Simulation summary

compound & space group & case & method & remark & result \\
\hline
non-crystalline In–Ga–Zn oxide with [In]:[Ga]:[Zn] = 1:2:1 & - & O atom (of a hydroxyl; neighbours Zn at 1.95 Å (which has 4 O), Zn at 1.95 Å (4 O), In at 2.64 Å (4 O); H at 0.979 Å; 0.98 Å from the defect) at interstitial H (charge -1; as a hydroxyl; nearest metals Zn at 2.3 Å, Zn at 2.4 Å, Ga at 2.6 Å, Zn at 2.8 Å and Ga at 3.1 Å) & LAK ΔSCF on r2SCAN geometries & a learned potential made the glass; metals trap two of the electrons, and in HSE06 such forms are almost never as stable as charge +1; without the cell's charged background, about 0.2 eV higher per unit of positive charge & core-level O 1s binding-energy shift (relative to its element's mean in the defect-free film) 0.61 eV \\
amorphous ternary oxide containing indium and gallium in a mole ratio of 2 to 1 & - & O atom (of a hydroxyl; neighbours In at 2.15 Å (which has 5 O), In at 2.18 Å (7 O), In at 2.32 Å (5 O); H at 1.006 Å; 1.01 Å from the defect) at interstitial H (charge -1; as a hydroxyl; nearest metals Ga at 2.4 Å, In at 2.5 Å, In at 2.7 Å, In at 2.7 Å and In at 2.8 Å) & HSE06 ΔSCF on r2SCAN geometries & a learned potential made the glass; metals trap two of the electrons, and in HSE06 such forms are almost never as stable as charge +1; without the cell's charged background, about 0.2 eV higher per unit of positive charge & core-level O 1s binding-energy shift (relative to its element's mean in the defect-free film) 0.63 eV \\
SiO2 on Si(110) & - & O atom (bonded to 2 Si at 1.61 to 1.62 Å with an angle of 138°; 2.2 Å from the defect's centre; 1.8 Å into the amorphous SiO2 from the interface) at a Si dangling bond (backed by two O and one Si) with added Cl (charge 0; 1.8 Å into the amorphous SiO2 from the interface) in a stack & r2SCAN ΔSCF on HSE06 geometries & atoms' shifts narrowly missed their lab check; one small model of the interface & core-level O 1s binding-energy shift (relative to the same atom without the defect) 0.18 eV \\
amorphous In-Zn oxide (In:Zn = 1:3) & - & O atom (neighbours Zn at 1.92 Å (which has 3 O), Zn at 2.01 Å (4 O), Zn at 2.05 Å (4 O), Zn at 2.07 Å (6 O); 2.24 Å from the defect) at an O vacancy with one H 3.2 Å away (charge -1; as H on metal; the missing O was bonded to 4 Zn; the metals nearest to the vacant site are Zn at 1.5 Å, Zn at 1.6 Å, Zn at 2.0 Å, Zn at 2.7 Å and Zn at 3.2 Å) & LAK ΔSCF on r2SCAN geometries & not checked against measurements; a learned potential made the glass; it may ionize in a larger cell; metals trap two of the electrons, and in HSE06 such forms are almost never as stable as charge +1; without the cell's charged background, about 0.2 eV higher per unit of positive charge & core-level O 1s binding-energy shift (relative to its element's mean in the defect-free film) -0.67 eV \\
amorphous ZrO$_{2}$ on an amorphous Al$_{2}$O$_{3}$ substrate & - & O atom (bonded to 3 Al at 1.73 to 1.82 Å; 4.3 Å from the defect's centre; 3.0 Å into the amorphous Al2O3 from the interface) at an O vacancy (charge +1; spin moment 1 μB; 0.5 Å into the amorphous Al2O3 from the interface) in a stack & PBEsol ΔSCF on HSE06 geometries & atoms' shifts narrowly missed their lab check; one small model of the interface; the mean of any spin-split line & core-level O 1s binding-energy shift (relative to the same atom without the defect) 0.00 eV \\
hydroxylated bixbyite In2O3(111), with 3.4 bridging OH per nm² & - & O atom (in C2H3O2; bonded to C, and to In of the surface) of reacted acetic acid (split into C2H3O2 (on In) and H (on O)), coverage 0.56 per nm² & PBEsol ΔSCF on r2SCAN+rVV10 geometries & not checked against measurements; other products may be lower & core-level O 1s binding-energy shift (relative to O bonded to C in gaseous AcOH) -2.09 eV \\
α-cristobalite SiO2(101) with 4.9 single silanols per nm² & - & O atom (in C4H10InO3; bonded to 2 O) of the adsorbed product of the step O-InEt2* + O3 → O-InEt(OOOEt)* (earlier: InEt3 binds at O-H and loses Et as C2H6), coverage 0.61 per nm² & r2SCAN ΔSCF on r2SCAN+rVV10 geometries & not checked against measurements; the product may have lower forms & core-level O 1s binding-energy shift (relative to O bonded to 2 O in gaseous O3) -7.00 eV; initial-state part of the O 1s shift (relative to O bonded to 2 O in gaseous O3) -4.75 eV; final-state (screening) part of the O 1s shift (relative to O bonded to 2 O in gaseous O3) -2.25 eV \\
monoclinic zirconium(IV) oxide & P2$_{1}$/c & F-Ca pair ($\mathrm{F_{i}}$–$\mathrm{Ca_{Zr}}$), charge -3, atom: O with 3 Zr at 1.99 to 2.86 Å, 1 Ca at 2.35 Å, 1 F at 2.39 Å and 1 O at 2.43 Å, 2.3 Å from the defect & HSE06 ΔSCF on r2SCAN geometries & such values missed their lab check & core-level O 1s binding-energy shift (relative to the same site in the perfect crystal) -1.31 eV; core-level O 1s binding-energy shift (relative to the mean over O's sites in the perfect crystal) -1.56 eV \\
SiO$_{2}$ (nitrided) on SiC (4H polytype, polar planes) & - & O atom (bonded to 3 Si at 1.75 to 1.76 Å; 4.2 Å from the defect's centre; 3.1 Å into the amorphous SiO2 from the interface at the Si face (0001) of 4H-SiC) at an O vacancy (charge +2; 5.4 Å into the amorphous SiO2 from the interface at the C face (000-1) of 4H-SiC) in a stack & HSE06 ΔSCF & atoms' shifts narrowly missed their lab check; one small model of the interface; not converged with the cell's size & core-level O 1s binding-energy shift (relative to the same atom without the defect) 2.68 eV \\
amorphous ternary oxide containing gallium and zinc in a mole ratio of 1 to 2 & - & O atom (neighbours Ga at 1.87 Å (which has 4 O), Zn at 1.96 Å (4 O), Zn at 2.03 Å (4 O), Zn at 2.12 Å (4 O); 2.69 Å from the defect) at an O vacancy (charge +2; the missing O was bonded to 1 Ga and 2 Zn; nearest metals Zn at 2.3 Å, Zn at 2.6 Å, Ga at 2.9 Å, Zn at 3.1 Å and Zn at 3.1 Å) & LAK ΔSCF on r2SCAN geometries & not checked against measurements; a learned potential made the glass; without the cell's charged background, about 0.2 eV higher per unit of positive charge & core-level O 1s binding-energy shift (relative to its element's mean in the defect-free film) 0.67 eV \\
amorphous HfO$_{2}$ on an amorphous SiO$_{2}$ substrate & - & O atom (bonded to 3 Hf at 2.01 to 2.22 Å; 2.3 Å from the defect's centre; 2.3 Å into the amorphous HfO2 from the interface) at an O vacancy with added H (charge -1; 1.5 Å into the amorphous HfO2 from the interface) in a stack & HSE06 ΔSCF & atoms' shifts narrowly missed their lab check; one small model of the interface & core-level O 1s binding-energy shift (relative to the same atom without the defect) 0.26 eV \\
m-HfO$_{2}$(010) between Mo(110) electrodes & - & O atom (bonded to 4 Hf at 2.09 to 2.21 Å; 2.6 Å from the defect's centre; 4.0 Å into the monoclinic HfO2(010) from the electrode's outer plane) at interstitial O (1.5 Å outside the electrode's outer plane) in a stack & r2SCAN ΔSCF & atoms' shifts narrowly missed their lab check; one small model of the interface; the shift's zero is unsure by a few tenths of an eV & core-level O 1s binding-energy shift (relative to the mean line 3 to 5.5 Å from the metal in the monoclinic HfO2(010) without the defect) 0.50 eV \\